Relaxed structures from a DFT study of these cases:
- tricarbonyl(trimethylenemethane)ruthenium adsorbed on a full inhibitor layer of 3-hexyne (bound by hexyne + H* → C6H11*; 2.8 per nm²) on wurtzite CoO(0001) with 5.7 bridging OH per nm² (a model of cobalt's native oxide)
- the reaction Ru(tmm)(CO)3 → C7H5O3Ru* + H* (by C-H scission, and then H2O leaves to the gas; Ru(tmm)(CO)3 = tricarbonyl(trimethylenemethane)ruthenium) at a full inhibitor layer of 3-hexyne (bound by hexyne + H* → C6H11*; 2.8 per nm²) on wurtzite CoO(0001) with 5.7 bridging OH per nm² (a model of cobalt's native oxide)
- the reaction O-H* + Ru(tmm)(CO)3 → O-Ru(CO)3(tmm·H)* (Ru(tmm)(CO)3 = tricarbonyl(trimethylenemethane)ruthenium) at a full inhibitor layer of 3-hexyne (bound by hexyne + H* → C6H11*; 2.8 per nm²) on wurtzite CoO(0001) with 5.7 bridging OH per nm² (a model of cobalt's native oxide)
- the reaction Ru(tmm)(CO)3 → Ru(tmm)(CO)2* + CO (Ru(tmm)(CO)3 = tricarbonyl(trimethylenemethane)ruthenium) at a full inhibitor layer of 3-hexyne (bound by hexyne + H* → C6H11*; 2.8 per nm²) on wurtzite CoO(0001) with 5.7 bridging OH per nm² (a model of cobalt's native oxide)
- tricarbonyl(trimethylenemethane)ruthenium adsorbed on a full inhibitor layer of 3-hexyne (bound by hexyne + H* → C6H11*; 2.8 per nm²), less one molecule per cell, on wurtzite CoO(0001) with 5.7 bridging OH per nm² (a model of cobalt's native oxide)
- the reaction O-H* + Ru(tmm)(CO)3 → O-Ru(CO)3(tmm·H)* (Ru(tmm)(CO)3 = tricarbonyl(trimethylenemethane)ruthenium) at a full inhibitor layer of 3-hexyne (bound by hexyne + H* → C6H11*; 2.8 per nm²), less one molecule per cell, on wurtzite CoO(0001) with 5.7 bridging OH per nm² (a model of cobalt's native oxide)
- the reaction Ru(tmm)(CO)3 → Ru(tmm)(CO)2* + CO (Ru(tmm)(CO)3 = tricarbonyl(trimethylenemethane)ruthenium) at a full inhibitor layer of 3-hexyne (bound by hexyne + H* → C6H11*; 2.8 per nm²), less one molecule per cell, on wurtzite CoO(0001) with 5.7 bridging OH per nm² (a model of cobalt's native oxide)
- the reaction Ru(tmm)(CO)3 → C7H5O3Ru* + H* (by C-H scission, and then H2O leaves to the gas; Ru(tmm)(CO)3 = tricarbonyl(trimethylenemethane)ruthenium) at a full inhibitor layer of 3-hexyne (bound by hexyne + H* → C6H11*; 2.8 per nm²), less one molecule per cell, on wurtzite CoO(0001) with 5.7 bridging OH per nm² (a model of cobalt's native oxide)

They can include metastable forms and reference structures, such as a clean host or a free molecule. Learned potentials proposed many of the starting structures, and made any amorphous part.

A slab (C18Co48H46O56), relaxed in r2SCAN+rVV10 with the first 40 atoms held:
168
Lattice="12.7368 0 0 -6.3684 11.0304 0 0 0 27.5" pbc="T T F"
H 1.754 0.906 6
H 8.122 0.905 6.001
H 0.161 3.662 6
H 6.529 3.664 6.001
H -1.429 6.42 6.001
H 4.937 6.42 6
H -3.023 9.176 6.001
H 3.343 9.177 6.001
O 1.616 0.841 6.953
O 7.983 0.842 6.953
O 4.662 0.851 7.036
O 11.029 0.853 7.035
O 0.023 3.599 6.952
O 3.07 3.609 7.035
O 6.391 3.6 6.953
O 9.437 3.61 7.036
O -1.568 6.356 6.953
O 1.477 6.366 7.035
O 4.799 6.357 6.953
O 7.845 6.368 7.035
O -3.161 9.113 6.953
O -0.115 9.124 7.035
O 3.206 9.114 6.953
O 6.253 9.125 7.036
Co -0.131 1.685 7.573
Co 6.237 1.686 7.574
Co -1.722 4.443 7.574
Co 4.645 4.444 7.574
Co -3.314 7.199 7.574
Co 3.053 7.201 7.574
Co -4.906 9.958 7.574
Co 1.461 9.959 7.574
Co 3.227 1.888 7.74
Co 9.595 1.89 7.74
Co 1.635 4.645 7.739
Co 8.002 4.647 7.74
Co 0.044 7.403 7.741
Co 6.411 7.405 7.739
Co -1.549 10.16 7.74
Co 4.818 10.162 7.739
O 6.334 1.82 9.528
O -0.067 1.852 9.516
O 4.751 4.538 9.514
O -1.646 4.609 9.514
O 3.153 7.339 9.526
O -3.245 7.354 9.52
O -4.812 10.127 9.504
O 1.56 10.05 9.516
O 3.22 1.84 9.696
O 9.537 1.883 9.696
O 1.62 4.62 9.694
O 7.955 4.635 9.713
O 0.031 7.354 9.7
O 6.37 7.389 9.694
O -1.546 10.128 9.698
O 4.777 10.163 9.706
Co 1.548 0.946 10.115
Co 7.922 0.867 10.122
Co -0.036 3.704 10.131
Co 4.744 6.387 10.112
Co -1.633 6.454 10.143
Co -3.207 9.211 10.12
Co 6.337 3.648 10.204
Co 3.157 9.172 10.184
Co 6.378 9.241 10.34
Co 4.797 0.929 10.414
Co 11.124 0.981 10.382
Co 3.193 3.683 10.386
Co 9.552 3.725 10.376
Co 1.614 6.451 10.418
Co 7.95 6.48 10.391
Co 0.017 9.188 10.414
O 7.991 0.659 12.025
O 1.504 0.894 12.033
O -0.056 3.654 12.05
O 4.822 6.189 12.017
O -3.234 9.175 12.036
O 6.396 3.545 12.146
O -1.668 6.414 12.065
O 3.249 9.088 12.12
O 3.153 3.655 12.341
O 6.38 9.243 12.323
O 4.797 0.92 12.394
O 11.061 1.027 12.384
O 9.547 3.732 12.371
O 1.642 6.449 12.391
O 7.897 6.508 12.4
O -0.003 9.157 12.378
Co -4.726 10.162 12.744
Co 6.516 1.705 12.824
Co 0.021 1.889 12.772
Co -1.541 4.646 12.777
Co 3.357 7.252 12.801
Co -3.161 7.413 12.778
Co 6.194 7.357 12.848
Co 4.718 10.152 12.846
Co 9.342 1.839 12.877
Co 4.845 4.47 12.856
Co 7.86 4.607 12.896
Co 1.699 9.974 12.879
Co 3.047 1.778 12.982
Co 1.475 4.541 13.028
Co -0.118 7.288 13.044
Co -1.698 10.047 13.021
O 1.405 2.632 14.092
O -0.166 5.431 14.097
O -1.823 8.186 14.109
O -3.395 10.906 14.114
O 7.89 1.942 14.215
O 4.757 7.549 14.179
H 7.802 2.771 14.716
H 4.728 8.388 14.666
H 2.477 8.611 14.67
H 5.231 3.192 14.781
O 7.465 4.562 14.838
O 4.449 10.267 14.799
H 1.337 2.567 15.048
H 2.973 4.257 15.019
C 5.103 4.264 14.991
C 2.167 9.621 14.972
H -0.277 5.415 15.051
H -1.993 8.256 15.054
H -5.098 8.908 15.093
H 0.081 9.206 15.155
C 6.305 4.922 15.299
C 3.264 10.438 15.299
H 0.821 0.319 15.442
C 2.923 0.024 15.464
H 4.954 0.437 15.61
C 3.789 4.657 15.635
H 3.687 5.745 15.597
H 6.874 6.906 15.72
H 9.885 1.445 15.811
C 0.877 9.66 15.756
H 0.574 10.699 15.899
C -5.163 9.343 16.098
C -4.803 10.827 16.058
C 4.028 0.313 16.172
C 6.376 6.09 16.244
C 9.558 0.526 16.306
H 6.551 9.192 16.448
H 5.386 6.441 16.53
H 8.536 0.693 16.644
H -4.481 8.788 16.747
H 1.268 7.897 16.957
H 11.519 0.143 17.143
H 1.516 0.216 17.066
H 3.611 3.057 17.081
C 3.582 4.147 17.061
C 0.942 8.932 17.098
H 8.206 5.407 17.182
C 10.488 0.231 17.486
H 2.616 4.47 17.46
C 7.202 5.711 17.477
H 5.629 2.024 17.589
H -0.033 8.916 17.594
C 4.116 0.466 17.667
H 4.362 4.515 17.732
H 1.656 9.41 17.774
H 6.274 0.412 17.885
H 3.291 1.085 18.04
H 6.746 4.882 18.023
H 3.85 10.327 17.984
C 5.441 1.081 18.108
H 10.434 1.033 18.223
H 7.279 6.561 18.157
H -2.373 10.526 18.166
H 5.45 1.276 19.182

A slab (C25Co48H52O59Ru), relaxed in r2SCAN+rVV10 with the first 40 atoms held:
185
Lattice="12.7368 0 0 -6.3684 11.0304 0 0 0 30" pbc="T T F"
H 1.754 0.906 6
H 8.122 0.905 6.001
H 0.161 3.662 6
H 6.529 3.664 6.001
H -1.429 6.42 6.001
H 4.937 6.42 6
H -3.023 9.176 6.001
H 3.343 9.177 6.001
O 1.616 0.841 6.953
O 7.983 0.842 6.953
O 4.662 0.851 7.036
O 11.029 0.853 7.035
O 0.023 3.599 6.952
O 3.07 3.609 7.035
O 6.391 3.6 6.953
O 9.437 3.61 7.036
O -1.568 6.356 6.953
O 1.477 6.366 7.035
O 4.799 6.357 6.953
O 7.845 6.368 7.035
O -3.161 9.113 6.953
O -0.115 9.124 7.035
O 3.206 9.114 6.953
O 6.253 9.125 7.036
Co -0.131 1.685 7.573
Co 6.237 1.686 7.574
Co -1.722 4.443 7.574
Co 4.645 4.444 7.575
Co -3.314 7.199 7.574
Co 3.053 7.201 7.575
Co -4.906 9.958 7.574
Co 1.461 9.959 7.574
Co 3.227 1.888 7.74
Co 9.595 1.89 7.74
Co 1.635 4.645 7.739
Co 8.002 4.647 7.74
Co 0.044 7.403 7.741
Co 6.411 7.405 7.74
Co -1.549 10.16 7.74
Co 4.818 10.162 7.739
O 6.319 1.816 9.539
O -0.087 1.881 9.527
O -1.655 4.631 9.518
O 4.784 4.557 9.5
O -3.216 7.35 9.525
O 3.181 7.328 9.527
O -4.84 10.137 9.504
O 1.546 10.055 9.518
O 3.227 1.788 9.685
O 9.535 1.867 9.69
O 1.599 4.556 9.69
O 7.936 4.646 9.693
O 0.022 7.334 9.717
O 6.366 7.399 9.695
O -1.573 10.137 9.688
O 4.749 10.163 9.706
Co 7.913 0.874 10.136
Co 1.524 0.958 10.113
Co -3.229 9.212 10.104
Co 6.345 3.645 10.223
Co -0.09 3.714 10.199
Co -1.646 6.438 10.241
Co 4.768 6.381 10.166
Co 3.138 9.167 10.192
Co 3.232 3.647 10.285
Co 9.532 3.727 10.332
Co 1.635 6.406 10.325
Co 6.353 9.248 10.345
Co 11.119 0.978 10.394
Co 7.958 6.489 10.378
Co -0.014 9.201 10.375
Co 4.801 0.915 10.456
O 8.01 0.702 12.044
O 1.476 0.991 12.032
O -3.278 9.219 12.011
O -0.123 3.799 12.143
O 4.865 6.139 12.067
O 3.148 9.061 12.128
O 3.292 3.596 12.223
O 6.445 3.566 12.155
O -1.627 6.415 12.19
O 9.522 3.748 12.284
O 1.718 6.316 12.326
O -0.113 9.178 12.341
O 6.325 9.281 12.324
O 4.835 0.901 12.45
O 11.101 1.017 12.401
O 7.926 6.547 12.361
Co 0.054 7.27 12.695
Co -4.772 10.225 12.681
Co 0.005 1.978 12.803
Co 1.622 4.43 12.79
Co 3.379 7.224 12.792
Co -3.161 7.476 12.822
Co 6.554 1.744 12.86
Co 9.407 1.88 12.868
Co 7.897 4.644 12.912
Co 6.219 7.378 12.851
Co 1.595 10.001 12.855
Co 4.623 10.129 12.865
Co 3.091 1.778 12.984
Co 4.89 4.427 12.956
Co -1.635 4.645 13.055
Co -1.773 10.05 13.08
O 1.503 2.774 14.037
O 4.732 7.601 14.132
O -3.521 10.974 14.136
O 7.996 2.044 14.222
O -2.256 8.421 14.36
H 5.895 2.996 14.635
H 4.617 8.424 14.635
O -0.153 7.093 14.689
H -1.012 7.649 14.75
H 2.049 8.647 14.663
H 8.006 2.786 14.839
O 7.364 5.1 14.772
O 4.198 10.202 14.801
H 0.431 0.086 14.86
H -0.482 6.195 14.908
C 1.862 9.697 14.934
H 1.564 2.859 14.993
C 5.336 3.875 14.98
C -2.085 4.688 14.987
H 7.351 8.663 15.028
H -2.954 5.355 15.095
H -2.762 8.775 15.104
H -0.262 9.551 15.077
C 6.213 4.928 15.327
C 3.023 10.391 15.318
H 3.663 2.643 15.435
H -0.291 2.744 15.4
C -3.882 10.957 15.449
C 0.566 9.931 15.681
C -5.347 10.733 15.703
H 0.392 11.009 15.765
C 4.197 3.482 15.897
C 10.526 3.587 15.899
H 5.79 6.903 15.854
C 7.093 9.25 15.919
H 9.811 1.286 16.023
H 3.472 4.292 15.992
H 6.036 9.09 16.128
H 4.418 0.15 16.238
C -1.021 2.837 16.192
C 9.381 0.373 16.423
C 5.849 5.95 16.373
C 3.361 0.025 16.465
H 0.7 0.272 16.58
H -5.056 8.853 16.749
H 8.371 0.603 16.754
O 1.786 5.729 16.758
H 4.855 5.753 16.773
H -1.069 2.016 16.895
H 8.815 4.414 16.934
C 0.689 5.41 16.864
C 9.673 3.765 17.037
H 0.749 8.205 16.961
H 7.856 6.328 17.087
C 0.503 9.263 17.051
H 5.387 2.21 17.181
Ru -1.111 4.835 17.153
C 4.671 3.031 17.278
H 4.893 10.74 17.279
C 6.881 6.059 17.493
C -1.892 6.547 17.497
H -0.494 9.346 17.481
C 3.863 10.906 17.596
O -2.441 7.543 17.653
H 1.21 9.716 17.75
H 9.587 2.965 17.765
H 5.168 3.839 17.813
C 2.932 0.057 17.911
H 3.841 2.682 17.895
H 3.48 9.965 17.997
H 2.457 1.024 18.13
H 6.987 5.128 18.054
H -4.216 10.341 18.092
H 6.584 6.839 18.196
H 10.234 0.608 18.406
H 4.909 0.48 18.716
C -0.798 4.273 18.941
H -1.961 9.826 18.876
C -2.312 10.857 18.913
H 3.713 0.023 19.929
O -0.652 3.909 20.018

A slab (C25Co48H50O58Ru), relaxed in r2SCAN+rVV10 with the first 40 atoms held:
182
Lattice="12.7368 0 0 -6.3684 11.0304 0 0 0 30" pbc="T T F"
H 1.754 0.906 6
H 8.122 0.905 6.001
H 0.161 3.662 6
H 6.529 3.664 6.001
H -1.429 6.42 6.001
H 4.937 6.42 6
H -3.023 9.176 6.001
H 3.343 9.177 6.001
O 1.616 0.841 6.953
O 7.983 0.842 6.953
O 4.662 0.851 7.036
O 11.029 0.853 7.035
O 0.023 3.599 6.952
O 3.07 3.609 7.035
O 6.391 3.6 6.953
O 9.437 3.61 7.036
O -1.568 6.356 6.953
O 1.477 6.366 7.035
O 4.799 6.357 6.953
O 7.845 6.368 7.035
O -3.161 9.113 6.953
O -0.115 9.124 7.035
O 3.206 9.114 6.953
O 6.253 9.125 7.036
Co -0.131 1.685 7.573
Co 6.237 1.686 7.574
Co -1.722 4.443 7.574
Co 4.645 4.444 7.575
Co -3.314 7.199 7.574
Co 3.053 7.201 7.575
Co -4.906 9.958 7.574
Co 1.461 9.959 7.574
Co 3.227 1.888 7.74
Co 9.595 1.89 7.74
Co 1.635 4.645 7.739
Co 8.002 4.647 7.74
Co 0.044 7.403 7.741
Co 6.411 7.405 7.74
Co -1.549 10.16 7.74
Co 4.818 10.162 7.739
O 6.341 1.816 9.541
O -0.067 1.88 9.527
O -1.654 4.6 9.508
O 4.772 4.559 9.503
O -3.22 7.34 9.524
O 3.141 7.32 9.544
O -4.818 10.125 9.506
O 1.572 10.07 9.51
O 3.225 1.812 9.686
O 9.533 1.842 9.686
O 1.59 4.606 9.706
O 7.914 4.645 9.689
O 0.013 7.346 9.705
O 6.352 7.386 9.698
O -1.575 10.14 9.688
O 4.765 10.153 9.704
Co 1.541 0.948 10.113
Co -3.216 9.197 10.122
Co 7.918 0.866 10.184
Co 6.328 3.644 10.232
Co -0.078 3.714 10.205
Co -1.636 6.416 10.192
Co 4.74 6.383 10.166
Co 3.147 9.167 10.195
Co 3.21 3.672 10.3
Co 9.513 3.709 10.291
Co 0.009 9.212 10.342
Co 6.368 9.239 10.338
Co 4.806 0.929 10.433
Co 11.131 0.973 10.377
Co 1.594 6.441 10.412
Co 7.95 6.483 10.374
O 1.509 0.932 12.034
O -3.227 9.142 12.038
O 8.018 0.669 12.095
O -0.13 3.774 12.149
O 4.804 6.158 12.076
O -1.589 6.308 12.123
O 3.193 9.088 12.131
O 3.232 3.63 12.237
O 6.389 3.564 12.169
O 9.461 3.709 12.227
O -0.021 9.238 12.292
O 6.37 9.263 12.318
O 4.834 0.925 12.416
O 11.114 1.023 12.376
O 1.563 6.423 12.438
O 7.925 6.527 12.363
Co -4.715 10.177 12.699
Co 0.036 1.95 12.769
Co 1.567 4.493 12.835
Co 3.327 7.249 12.804
Co -3.106 7.369 12.764
Co -0.135 7.38 12.841
Co 6.216 7.365 12.832
Co 6.552 1.74 12.866
Co 9.411 1.865 12.884
Co 7.864 4.619 12.899
Co 4.686 10.139 12.85
Co 3.094 1.781 12.97
Co 4.837 4.443 12.966
Co -1.691 4.571 13.016
Co 1.652 9.976 12.95
Co -1.707 10.057 13.035
O 1.512 2.726 14.024
O -1.728 8.173 14.046
O 4.754 7.625 14.124
O -3.399 10.896 14.1
O 7.98 2.052 14.23
H 4.711 8.44 14.644
H 2.55 8.462 14.574
H 5.782 3.006 14.671
H 7.968 2.819 14.818
O 7.338 5.061 14.766
O 4.26 10.392 14.768
C -2.238 4.595 14.905
H 1.47 2.788 14.984
C 5.267 3.915 15.01
H -1.854 8.204 15
H 7.434 8.744 15.025
C 2.109 9.381 14.981
H -0.461 2.606 15.133
H 9.652 5.275 15.067
H 0.705 0.217 15.157
C 6.187 4.939 15.33
O 1.582 5.797 15.294
C 3.105 10.312 15.343
H 0.295 8.365 15.398
C -3.588 10.866 15.449
H 3.529 2.788 15.476
C 4.108 3.596 15.934
C 10.5 3.558 15.898
C 0.64 5.467 15.875
H 5.89 6.945 15.855
C 0.954 9.069 15.914
C -5.021 10.727 15.88
H -1.558 11.003 15.914
C -1.027 2.802 16.034
H 3.429 4.448 16.015
C 7.293 9.262 15.982
H 9.47 1.243 16.105
H 0.342 9.957 16.094
H 6.239 9.18 16.252
C -2.567 10.906 16.317
C 5.879 5.987 16.37
C 9.296 0.238 16.489
H -4.846 8.736 16.728
H 1.2 0.187 16.847
H -0.957 2.054 16.814
Ru -0.921 4.904 16.782
H 4.873 5.853 16.767
H 8.277 0.207 16.876
H 7.897 6.266 17.093
C -1.67 6.622 17.099
H 2.158 7.695 17.088
H 5.215 2.278 17.24
C 9.881 3.847 17.16
H 9.022 4.503 17.173
O -2.203 7.633 17.232
C 1.39 8.456 17.248
H 4.959 11.009 17.186
C 4.542 3.133 17.323
C 6.913 6.021 17.494
C 3.948 10.957 17.589
H 0.557 7.982 17.77
C -2.721 10.823 17.812
H 3.684 2.829 17.927
H 5.067 3.921 17.864
H 1.803 9.211 17.917
H 9.931 3.106 17.95
H 6.982 5.067 18.021
H 3.806 9.957 18.001
H -3.382 9.99 18.074
H 3.156 0.693 18.199
H 6.647 6.789 18.222
H -0.919 9.699 18.233
H 5.668 0.416 18.308
H 10.232 0.643 18.408
C -0.14 4.553 18.494
C -1.393 10.633 18.534
O 0.31 4.336 19.525
H -1.533 10.606 19.616

A slab (C25Co48H52O59Ru), relaxed in r2SCAN+rVV10 with the first 40 atoms held:
185
Lattice="12.7368 0 0 -6.3684 11.0304 0 0 0 30" pbc="T T F"
H 1.754 0.906 6
H 8.122 0.905 6.001
H 0.161 3.662 6
H 6.529 3.664 6.001
H -1.429 6.42 6.001
H 4.937 6.42 6
H -3.023 9.176 6.001
H 3.343 9.177 6.001
O 1.616 0.841 6.953
O 7.983 0.842 6.953
O 4.662 0.851 7.036
O 11.029 0.853 7.035
O 0.023 3.599 6.952
O 3.07 3.609 7.035
O 6.391 3.6 6.953
O 9.437 3.61 7.036
O -1.568 6.356 6.953
O 1.477 6.366 7.035
O 4.799 6.357 6.953
O 7.845 6.368 7.035
O -3.161 9.113 6.953
O -0.115 9.124 7.035
O 3.206 9.114 6.953
O 6.253 9.125 7.036
Co -0.131 1.685 7.573
Co 6.237 1.686 7.574
Co -1.722 4.443 7.574
Co 4.645 4.444 7.575
Co -3.314 7.199 7.574
Co 3.053 7.201 7.575
Co -4.906 9.958 7.574
Co 1.461 9.959 7.574
Co 3.227 1.888 7.74
Co 9.595 1.89 7.74
Co 1.635 4.645 7.739
Co 8.002 4.647 7.74
Co 0.044 7.403 7.741
Co 6.411 7.405 7.74
Co -1.549 10.16 7.74
Co 4.818 10.162 7.739
O 6.324 1.829 9.53
O -0.096 1.861 9.515
O 4.774 4.569 9.5
O -1.646 4.66 9.524
O -3.202 7.341 9.535
O 3.126 7.317 9.548
O 1.546 10.044 9.515
O -4.837 10.109 9.498
O 3.228 1.808 9.681
O 9.527 1.877 9.686
O 1.616 4.592 9.7
O 7.944 4.665 9.698
O 0.039 7.338 9.72
O 6.372 7.389 9.696
O -1.555 10.129 9.681
O 4.733 10.141 9.71
Co 1.535 0.94 10.055
Co 7.906 0.854 10.114
Co -0.065 3.711 10.12
Co 4.742 6.406 10.133
Co -3.206 9.214 10.094
Co 6.343 3.657 10.191
Co 3.115 9.152 10.226
Co 3.231 3.66 10.304
Co 9.539 3.735 10.303
Co -1.61 6.478 10.274
Co 6.347 9.24 10.342
Co 4.804 0.909 10.427
Co 11.101 0.962 10.374
Co 1.598 6.419 10.438
Co 7.968 6.507 10.397
Co -0.005 9.176 10.451
O 7.997 0.729 12.021
O 1.49 0.905 11.959
O 4.813 6.21 12.037
O -3.254 9.226 12.002
O 6.432 3.613 12.126
O -0.093 3.665 12.06
O -1.592 6.418 12.228
O 3.13 9.039 12.173
O 3.301 3.582 12.251
O 9.483 3.733 12.28
O -0.083 9.317 12.33
O 6.326 9.256 12.321
O 4.834 0.95 12.414
O 11.045 0.99 12.374
O 7.936 6.588 12.403
O 1.666 6.232 12.46
Co -0.002 1.847 12.714
Co -4.764 10.18 12.691
Co 6.541 1.786 12.819
Co 1.611 4.322 12.847
Co -1.628 4.546 12.792
Co -3.11 7.513 12.822
Co 3.083 1.736 12.925
Co 9.362 1.864 12.866
Co 4.899 4.503 12.893
Co 7.871 4.691 12.879
Co 3.318 7.221 12.856
Co 6.187 7.382 12.876
Co 1.597 10.041 12.877
Co 4.625 10.104 12.859
Co -1.696 10.09 13.004
Co -0.011 6.444 13.422
O 1.443 2.604 13.97
O -3.525 10.992 14.112
O 7.936 2.142 14.184
O 4.714 7.544 14.194
O -2.172 8.522 14.343
H 7.886 2.986 14.66
H -0.81 8.235 14.683
H 4.628 8.371 14.698
H 5.509 3.176 14.753
O 7.543 4.807 14.838
C -1.067 5.297 14.825
H -2.064 5.78 14.783
O 0.176 7.884 14.767
H 2.088 9.075 14.803
O 4.409 10.205 14.805
H 0.439 0.152 14.868
H 1.398 2.472 14.92
C 5.238 4.214 14.996
C 2.048 10.147 15.03
H 7.549 8.806 15.115
H -2.691 8.907 15.06
H 3.188 3.732 15.204
H -0.079 10.296 15.17
C 6.353 5.006 15.323
C 3.299 10.696 15.289
C 2.506 0.132 15.415
H 3.551 5.395 15.615
H 0.16 7.398 15.607
H 10.54 1.544 15.679
C -1.167 4.174 15.717
C 3.914 4.366 15.723
C -5.305 10.876 15.717
H 7.136 0.662 15.772
H 6.708 7.012 15.818
C 0.799 10.602 15.752
H 0.976 3.903 15.932
C 7.22 9.391 15.984
H 4.42 0.646 16.116
H 6.167 9.166 16.149
C 9.886 0.838 16.202
H 9.482 4.561 16.173
C 6.277 6.139 16.303
C 3.378 0.47 16.383
H 8.951 1.353 16.417
C 0.016 3.713 16.392
H 5.244 6.381 16.548
H 0.725 0.432 16.574
C -2.334 4.136 16.558
H -4.935 9.057 16.846
H -0.05 2.861 17.06
C 3.936 3.97 17.199
Ru -0.787 5.589 17.214
H 0.857 8.966 17.176
C 0.663 10.039 17.164
H 4.386 2.984 17.318
H 10.29 3.319 17.26
H 8.146 5.729 17.333
H 5.134 10.897 17.279
C 0.969 6.342 17.432
C -1.877 7.16 17.424
C 10.567 0.381 17.497
H 2.926 3.932 17.615
C 7.087 5.831 17.567
O 2.051 6.668 17.624
O -2.539 8.085 17.56
H -0.337 10.208 17.56
C 2.965 0.65 17.823
H 4.508 4.679 17.797
H 1.379 10.504 17.845
H 2.486 1.63 17.956
H 6.756 4.907 18.046
H 10.787 1.233 18.145
H 3.562 10.724 18.055
H -4.167 10.943 18.088
H 6.977 6.644 18.287
H 4.949 1.173 18.558
C 4.105 0.532 18.827
H -1.897 10.537 18.883
C -0.924 5.037 19.017
H 3.773 0.822 19.825
O -1.03 4.668 20.095

A slab (C25Co48H50O58Ru), relaxed in r2SCAN+rVV10 with the first 40 atoms held:
182
Lattice="12.7368 0 0 -6.3684 11.0304 0 0 0 30" pbc="T T F"
H 1.754 0.906 6
H 8.122 0.905 6.001
H 0.161 3.662 6
H 6.529 3.664 6.001
H -1.429 6.42 6.001
H 4.937 6.42 6
H -3.023 9.176 6.001
H 3.343 9.177 6.001
O 1.616 0.841 6.953
O 7.983 0.842 6.953
O 4.662 0.851 7.036
O 11.029 0.853 7.035
O 0.023 3.599 6.952
O 3.07 3.609 7.035
O 6.391 3.6 6.953
O 9.437 3.61 7.036
O -1.568 6.356 6.953
O 1.477 6.366 7.035
O 4.799 6.357 6.953
O 7.845 6.368 7.035
O -3.161 9.113 6.953
O -0.115 9.124 7.035
O 3.206 9.114 6.953
O 6.253 9.125 7.036
Co -0.131 1.685 7.573
Co 6.237 1.686 7.574
Co -1.722 4.443 7.574
Co 4.645 4.444 7.575
Co -3.314 7.199 7.574
Co 3.053 7.201 7.575
Co -4.906 9.958 7.574
Co 1.461 9.959 7.574
Co 3.227 1.888 7.74
Co 9.595 1.89 7.74
Co 1.635 4.645 7.739
Co 8.002 4.647 7.74
Co 0.044 7.403 7.741
Co 6.411 7.405 7.74
Co -1.549 10.16 7.74
Co 4.818 10.162 7.739
O 6.339 1.822 9.528
O -0.093 1.887 9.516
O -1.641 4.649 9.515
O 4.794 4.57 9.498
O 3.14 7.329 9.538
O -3.245 7.379 9.515
O 1.524 10.021 9.531
O -4.847 10.136 9.496
O 3.245 1.811 9.683
O 9.522 1.881 9.693
O 1.631 4.588 9.702
O 7.972 4.665 9.704
O 0.033 7.329 9.712
O 6.359 7.413 9.694
O -1.511 10.108 9.699
O 4.743 10.161 9.71
Co 7.915 0.843 10.119
Co 1.536 0.965 10.059
Co 4.747 6.406 10.135
Co -3.213 9.246 10.077
Co -0.059 3.73 10.153
Co 6.367 3.657 10.181
Co -1.653 6.485 10.193
Co 3.129 9.165 10.209
Co 3.252 3.666 10.314
Co 9.563 3.736 10.347
Co 4.817 0.903 10.417
Co 11.111 0.981 10.376
Co 1.613 6.424 10.412
Co 7.949 6.515 10.387
Co 6.351 9.258 10.361
Co 0.006 9.141 10.485
O 8 0.65 12.024
O 1.483 0.969 11.962
O 4.811 6.207 12.037
O -3.266 9.313 11.975
O 6.481 3.588 12.114
O -0.084 3.779 12.098
O -1.742 6.528 12.113
O 3.177 9.069 12.151
O 3.336 3.628 12.26
O 9.608 3.769 12.327
O 6.334 9.291 12.344
O 4.849 0.887 12.401
O 11.077 1.033 12.381
O 1.638 6.355 12.426
O 7.872 6.581 12.383
O -0.036 9.03 12.468
Co 0.014 1.948 12.723
Co -4.766 10.25 12.713
Co 6.546 1.748 12.79
Co 9.367 1.875 12.828
Co 1.636 4.447 12.814
Co 7.94 4.676 12.847
Co 3.328 7.243 12.836
Co -3.238 7.585 12.805
Co 3.106 1.767 12.924
Co 4.964 4.5 12.892
Co -1.55 4.767 12.853
Co 6.159 7.405 12.874
Co 1.621 9.972 12.906
Co 4.643 10.154 12.875
Co -0.082 7.131 13.141
Co -1.706 10.045 13.053
O 1.496 2.687 13.935
O 2.833 0.028 14.141
O 7.931 2.067 14.144
O 4.7 7.544 14.199
O -2.21 8.49 14.252
H 7.893 2.911 14.628
C -0.873 5.897 14.633
H -1.917 6.252 14.661
H 4.597 8.372 14.7
H 0.394 0.2 14.791
H 5.586 3.188 14.791
O 7.69 4.701 14.813
O 4.279 10.181 14.816
H 1.474 2.622 14.894
H 2.105 8.817 14.868
C 5.362 4.242 15.003
H -2.656 8.815 15.041
C 1.934 9.889 15.037
H 7.596 8.898 15.165
H 6.642 0.195 15.295
H 3.316 3.804 15.267
C 6.513 4.999 15.281
H -0.136 9.518 15.307
C 3.127 10.584 15.272
C 2.433 0.278 15.417
C -0.792 4.676 15.408
H 1.38 4.657 15.491
H 3.697 5.502 15.505
H 10.208 1.516 15.62
H 6.99 7.009 15.634
C 4.046 4.485 15.716
C 0.6 10.245 15.671
C -5.378 10.976 15.68
C 0.478 4.344 16
H 9.848 4.724 15.992
C 7.191 9.494 15.991
C 9.594 0.775 16.144
H 4.294 0.939 16.114
H 6.142 9.228 16.111
C 6.505 6.199 16.18
H 8.617 1.221 16.314
C -1.895 4.411 16.296
C 3.255 0.74 16.375
H 5.491 6.52 16.407
H 0.587 0.554 16.492
H 0.559 3.452 16.616
H -1.849 3.53 16.929
H -4.996 9.221 16.894
Ru -0.509 6.033 16.963
C 1.178 6.942 17.004
O 2.266 7.299 17.039
C 4.054 4.253 17.227
H 8.348 5.707 17.221
C 0.52 10.276 17.201
C -1.745 7.47 17.283
H 4.895 11.012 17.283
C 10.273 0.399 17.466
H 4.463 3.269 17.464
C 7.307 5.925 17.457
O -2.494 8.322 17.451
H -0.523 10.344 17.51
H 7.411 0.103 17.623
H 3.041 4.308 17.635
H 0.945 9.379 17.65
H 4.653 5.001 17.746
C 2.826 0.998 17.796
H 2.48 2.035 17.908
H 1.968 0.371 18.047
H 6.902 5.077 18.013
H 3.322 10.684 18.01
H 10.379 1.277 18.106
H 7.283 6.8 18.108
H 4.827 1.31 18.596
C 3.921 0.746 18.827
C -0.431 5.429 18.751
H -2.181 10.719 18.861
H 3.589 1.042 19.824
O -0.399 5.01 19.817
